Computed values

[r2SCAN] SrZnAsO [P-3m1]: electron density-of-states effective mass = 0.31 m0, 300 K effective density of conduction-band states N_C = 4.3e+18 cm^-3, gap to the next-higher conduction band = 0.04 eV, effective mass of holes = 0.48 m0, hole DOS mass m_dh = 1.9 m0, valence-band effective DOS at room temperature = 6.4e+19 cm^-3